DFT results

scalar-relativistic MP2 gives an isolated pair of neutral Ca and Rh atoms (lowest electronic state found, head-on collision, by centre-of-mass energy) (remark: not checked against measurements; less sure, as one determinant describes the pair poorly; far from CCSD(T), as second order isn't enough) a distance of closest approach (at 1 eV) of 1.613 Å.

transition-state theory on rev-vdW-DF2//r²SCAN+rVV10 predicts that the reaction MoOCl4 → MoOCl3* + Cl* on clean Cu(100) surface (10 Pa gas pressure, 1.01 nm² cell) (remark: this method missed its lab check on sticking probabilities; a structure isn't fully relaxed; an upper limit; no saddle was found) has a log10 of the net rate per site in s⁻¹, ignoring competing reactions (150 °C) of 4.2, a log10 of the net rate per site in s⁻¹, ignoring competing reactions (250 °C) of 4.2, a log10 of the net rate per site in s⁻¹, ignoring competing reactions (350 °C) of 4.1 and a log10 of the net rate per site in s⁻¹, ignoring competing reactions (450 °C) of 4.1.

HSE06 predicts that a defect pair of an antimony substitutional and the chlorine interstitial in c-elemental silicon (total magnetization (μB): 0 for q = +2, 1 for q = +1) (remark: one charge is never the lowest (negative U); the pair isn't bound at some charges; such energies were too low in their lab check) has a vertical photoionization energy (electron release from charge +1) of 0.74 eV and a vertical emission energy if radiative (hole capture at charge +1) of 0.40 eV.

LDA + Kubo-Greenwood on PBEsol geometries gives randomly distributed H interstitials in tungsten silicide in I4/mmm, #139 (concentration of 12.2 per 100 host sites, no thermal vibrations, isotropic average) (remark: not checked against measurements; the host has few or slow carriers, so it may be off severalfold) a residual resistivity of 12.6 μΩ cm and a residual resistivity per defect concentration of 1.0 μΩ cm per % of sites.

r²SCAN on r²SCAN+rVV10 geometries gives the adsorbed product of the step MoO2Cl2 → MoOCl2* + O* on clean Pt(111) surface (θ = 0.94 nm⁻²) (remark: the program warned about the relaxation's electronic state; the product may have lower forms) a work function with the adsorbate of 5.82 eV.

rev-vdW-DF2 predicts that a 5-atom Ru cluster on bare wurtzite ZnO(10-10) (unreacted with the surface) (remark: the same calculation in r2SCAN+rVV10 missed its lab check; the flat form isn't level) has an energy of the heaped or upright form less the flat-lying form of -0.15 eV.

harmonic transition-state theory on RPBE//rev-vdW-DF2 predicts that dissociation of adsorbed AlH₃I into adsorbed AlH₂I and an adsorbed H atom on Al-terminated γ-TiAl(110) (remark: a bond is so stretched that an adsorbate may be little more than its pieces) has a log10 of the forward rate constant in s⁻¹ (200 °C) of 11.5, a log10 of the forward rate constant in s⁻¹ (300 °C) of 11.8, a log10 of the forward rate constant in s⁻¹ (400 °C) of 12.0 and a log10 of the backward rate constant in s⁻¹ (300 °C, per site at unit coverages) of 10.0.

r²SCAN+rVV10//PBE0-D3(BJ) gives the gas-phase reaction SiCl3OCH3 → SiCl3OCH2 + H (remark: not checked against measurements) a reaction enthalpy at 298 K of 391.8 kJ/mol.

r²SCAN gives interstitial O atom in the vicinity of the a-HfO₂/a-In₃GaZn₂O₈ interface (1.8 Å into the amorphous In3GaZn2O8 from interface 1, bonded to 1 Hf + 1 O at charge +2, bonded to 1 Hf + 2 Zn at charge -2, Fermi level at the VBM of amorphous In3GaZn2O8, against O2 molecules) (remark: one site in one model; not checked against measurements) a formation energy (charge 0) of 0.67 eV.

rev-vdW-DF2//r²SCAN+rVV10 predicts that the reaction MoCl5 → MoCl4* + Cl* at a full inhibitor layer of acetylacetone (enol) (bound by Hacac → C5H7O2* + ½ H2; 2.5 per nm²), less one molecule per cell, on bare Ru(0001) (1.57 nm² cell) (remark: not checked against measurements; its electronic state is in doubt) has a transition-state energy (relative to the separated reactants) of -4.10 eV and a shift of the transition-state energy by the inhibitor (inhibited less uninhibited surface, each at its best site) of 0.98 eV.

RPBE gives HF adsorbate on the clean (0001) surface of titanium (coverage 0.84 per nm², reacted: split into F (on Ti) and H (on Ti), 1 F-H bond opened) (remark: the same calculation in r2SCAN+rVV10 missed its lab check; the slab's magnetism is unchecked) a reactive adsorption energy from the gas (negative if exothermic) of -3.41 eV.

RPBE ΔSCF on r²SCAN+rVV10 geometries predicts that a W atom (in F5W; bonded to 5 F, and to 2 Al of the surface) of reacted WF6 (split into F5W (on Al) and F (on Al)) on clean Al(111) surface (θ = 0.91 nm⁻²) (remark: not checked against measurements; other products may be lower; less sure for a transition metal in a compound) has a core-level W 4f7/2 binding-energy shift (relative to W bonded to 6 F in gaseous WF6, after adding the adsorbate-free surface's work function) of -8.24 eV.

PBEsol gives 2 ML of pseudomorphic Ru on Rh(111) (remark: the added element's arrangement is assumed) a work function of 5.03 eV.

r²SCAN+rVV10 gives the ligand transfer Cl* + Zn(C2H5)2 → C2H5* + ZnCl(C2H5), which hands C2H5 to a top Cu atom (originally bonded to 4 Cl) on CuCl₂(001) slab (cell area 1.67 nm²) (remark: this method missed its lab check on barriers; a barrierless path may exist; a higher saddle may lie on the way; a lower magnetic state may exist; a spin crossing wasn't calculated; its electronic state is in doubt; the product has a lower form) an overall barrier (largest rise from any state to a later one, desorption included) of 1.37 eV.

PBEsol predicts that h-BN-like AlN with 16.7% Gd substitution on the cation sublattice, layers constrained to be planar (on a wurtzite-phase (0001) template at -1% epitaxial strain, single quasirandom Al₄₀Gd₈N₄₈ supercell) (remark: not checked against measurements) has a lattice constant a of 3.202 Å and a lattice constant c of 4.810 Å.

HSE06 ΔSCF on r²SCAN geometries gives a defect pair of a nitrogen substitutional and a phosphorus substitutional in diamond-cubic germanium (at the measured lattice, charge 0, atom: P with 3 Ge at 2.36 Å, part of the defect) (remark: such values missed their lab check, which had only other elements; one k-point can split like atoms by about 0.3 eV) a core-level P 2p binding-energy shift (relative to P on Ge's site at charge +1) of -1.25 eV.